DFT results

formula	symmetry	functional	crystallographic density Dx [g/cm^3]	experimental value
AlPO4	No. 180	r²SCAN	2.37	AlPO4 (phase not stated): density = 2.59 g/cm³ (288 to 298 K)
bromopyromorphite (Pb5P3O12Br)	-	r²SCAN	7.13	-